Ru<sub>2</sub>Al<sub>3</sub> (space group I4/mmm, tetragonal), 0.2 at% Al above stoichiometry; PBEsol + dilute-defect thermodynamics (remark: the same calculation in r2SCAN missed its lab check on diffusion in compounds; a lower path may exist; uses lower magnetic states in which it wasn't relaxed); effective activation energy for Ru interstitial-mediated diffusion in the basal plane at 300 °C (formation + migration) 7.49 eV